First-principles data

1. KCu2ICl2 in P2_1/m, No. 11: HSE06 theoretical band gap 3.5 eV
2. ordered Mg0.5Zn0.5 in Cmmm, No. 65: r2SCAN quadrupole coupling size (Zn) 6.50 MHz, highest NQR line (Zn) 1.92 MHz